MS1 predicts that Rb3KH4 (space group Pm-3m) has a formation enthalpy of -0.27 eV per atom. DFT (PBEsol) gives LuTi2Al4 (space group I4/mmm) a formation enthalpy of -0.41 eV per atom.